Calculated properties

Task: estimate the DFT (r2SCAN) result for strontium copper borate (I4/mcm).
Answer: maximum magnetic moment on an individual atom 0.65 Bohr magnetons, magnetic polarization J 0.00 T and ferromagnetic stabilization energy relative to the lowest competing magnetic order -18 meV per magnetic atom